Calculated properties

Formula; Space group; Case; Method; Remark; Result
Y3CuZn2; P4/mmm; -; DFT-HSE06; -; density of states within about 0.4 eV of the Fermi level 0.611 states/eV per atom
ZrHf3Sb2As2; P3m1; -; r2SCAN+D3(BJ)-ATM+SOC; -; density of states within about 0.4 eV of the Fermi level 0.277 states/eV per atom
InNb12Sb3; Pmmm; neutral interstitial carbon (C_i), 32-atom cell; r2SCAN+SOC; doubtful: the average over energy may be far from the value at the Fermi level itself, and can even change the other way; density of states within about 0.4 eV of the Fermi level 0.656 states/eV per atom
ZnAgZr4; P4/mmm; neutral zirconium vacancy (V_Zr) (13-fold site), 24-atom cell; DFT-PBEsol; -; density of states within about 0.4 eV of the Fermi level 0.809 states/eV per atom
ZnLa3O; Imma; neutral interstitial carbon (C_i), 30-atom cell; r2SCAN+rVV10; doubtful: the cell, or its vacuum, may be too small for this result; density of states within about 0.4 eV of the Fermi level 0.656 states/eV per atom
In3La9O2; P-3m1; neutral lanthanum vacancy (V_La) (13-fold site), 28-atom cell; DFT-PBEsol; -; density of states within about 0.4 eV of the Fermi level 0.998 states/eV per atom
Pt2GeSi2; P-1; neutral platinum vacancy (V_Pt) (9-fold site), 30-atom cell; optB88-vdW; -; density of states within about 0.4 eV of the Fermi level 0.347 states/eV per atom
antiperovskite InSc3N; -; -; revTPSS; -; density of states within about 0.4 eV of the Fermi level 0.471 states/eV per atom
AuLa2Ge; P21/m; neutral germanium vacancy (V_Ge), 32-atom cell; HSE12s; -; density of states within about 0.4 eV of the Fermi level 0.833 states/eV per atom
La5Ru2Au; Fmmm; Co substituting for Ru, 1 in 8; DFT-HSE06; -; density of states within about 0.4 eV of the Fermi level 0.767 states/eV per atom
CuTi4Si4; C2/m; -; DFT-HSE06; -; density of states within about 0.4 eV of the Fermi level 0.337 states/eV per atom
Ga4Y16InMg11; I4/mmm; -; TM; -; density of states within about 0.4 eV of the Fermi level 0.841 states/eV per atom
Rh5BeMg2B2; P4/mbm; substitutional carbon impurity at the boron site (C_B), 1 in 8; DFT-r2SCAN; -; density of states within about 0.4 eV of the Fermi level 0.299 states/eV per atom
AuZrHf2N; P4/mmm; -; DFT-r2SCAN; -; "density of states within about 0.4 eV of the Fermi level 0.550 states/eV per atom; shear modulus (Hill average) 88.89 GPa; Young's modulus (Hill average) 229.1 GPa; energy of mixing from Hf3AuN and Zr3AuN in the Pm-3m structure -0.173 meV/atom; Poisson's ratio (Hill average) 0.288; longitudinal speed of sound in a polycrystal 4.832 km/s"
A15 SnTa3; -; substitutional gold impurity at the tin site (Au_Sn), 1 in 8; DFT-PBEsol; -; density of states within about 0.4 eV of the Fermi level 1.003 states/eV per atom
HfSbSe4; C2/m; neutral hafnium vacancy (V_Hf), 36-atom cell; HSE06+D3(BJ); -; density of states within about 0.4 eV of the Fermi level 0.346 states/eV per atom
perovskite NiLaO3; R-3c; substitutional sodium impurity at the lanthanum site (Na_La), 1 in 8; DFT-HSE06; doubtful; "density of states within about 0.4 eV of the Fermi level 0.083 states/eV per atom; net spin moment of the cell 6 μB; largest spin moment on one atom 1.141 μB"
1T-TaS2; -; substitutional lead impurity at the tantalum site (Pb_Ta), 1 in 18; optB86b-vdW; doubtful: the cells may differ in a second way, such as a distortion that only some of them made, so their differences needn't come from the stated change; density of states within about 0.4 eV of the Fermi level 0.425 states/eV per atom
GaCuPdHf; F-43m; substitutional molybdenum impurity at the hafnium site (Mo_Hf), 1 in 8; DFT (LDA); -; density of states within about 0.4 eV of the Fermi level 0.340 states/eV per atom
Al11RuY; P-1; neutral aluminum vacancy (V_Al) (next to 8 Al and 2 Ru), 26-atom cell; DFT-HSE06; -; density of states within about 0.4 eV of the Fermi level 0.331 states/eV per atom
Ga3AuNi4; P4/mmm; neutral antisite nickel on the gallium sublattice (Ni_Ga) (site 2 of 3), 32-atom cell; DFT-PBEsol; -; density of states within about 0.4 eV of the Fermi level 0.581 states/eV per atom
gamma′-Co3Ta; -; substitutional copper impurity at the cobalt site (Cu_Co), 1 in 24; DFT-r2SCAN; -; density of states within about 0.4 eV of the Fermi level 0.913 states/eV per atom
AgBa2; P31m; substitutional cadmium impurity at the silver site (Cd_Ag) (site 1 of 2), 1 in 9; DFT-PBEsol; -; density of states within about 0.4 eV of the Fermi level 1.168 states/eV per atom
Sn2Au4Sb; P21/m; -; DFT-PBEsol; -; density of states within about 0.4 eV of the Fermi level 0.420 states/eV per atom
Ni4PdMn; F-43m; neutral palladium vacancy (V_Pd), 24-atom cell; DFT-r2SCAN; -; "density of states within about 0.4 eV of the Fermi level 1.125 states/eV per atom; spin polarisation near the Fermi level -64.55 %; net spin moment of the cell 26.79 μB; largest spin moment on one atom 4.110 μB"
ZrPt3TeSe7; P3m1; -; HSE06+D3(BJ); -; density of states within about 0.4 eV of the Fermi level 0.119 states/eV per atom
B2 CoAl; Pm-3m; Zn substituting for Al, 1 in 16; HISS; -; density of states within about 0.4 eV of the Fermi level 0.113 states/eV per atom
damiaoite (In2Pt); -; substitutional cobalt impurity at the indium site (Co_In), 1 in 16; HSEsol; -; "density of states within about 0.4 eV of the Fermi level 0.334 states/eV per atom; spin polarisation near the Fermi level 0.80 %; net spin moment of the cell 2.363 μB; largest spin moment on one atom 2.226 μB"
IrCa4; Pm-3m; substitutional cobalt impurity at the iridium site (Co_Ir), 1 in 8; vdW-DF2; -; density of states within about 0.4 eV of the Fermi level 0.726 states/eV per atom
SnZn5Ca6; Immm; neutral calcium vacancy (V_Ca) (next to 6 Ca, 2 Sn and 6 Zn), 24-atom cell; DFT (LDA); -; density of states within about 0.4 eV of the Fermi level 0.620 states/eV per atom
Y6Si2PTe3; C2/m; neutral silicon vacancy (V_Si), 36-atom cell; DFT-HSE06; -; density of states within about 0.4 eV of the Fermi level 0.274 states/eV per atom
Cu3Co7; P3m1; -; DFT-PBEsol; -; "density of states within about 0.4 eV of the Fermi level 0.834 states/eV per atom; spin polarisation near the Fermi level -45.67 %; largest spin moment on one atom 1.662 μB"